First-principles data

## AgIn2AsS2 in I-4m2, Te_As, sublattice concentration 1/5
r²SCAN results
lattice parameter along the a axis: 4.227 Å
c-axis lattice parameter: 17.83 Å
mean distance between the dopant and its 4 nearest neighbours: 2.876 Å
relative variation of the volume per atom: 2.550 %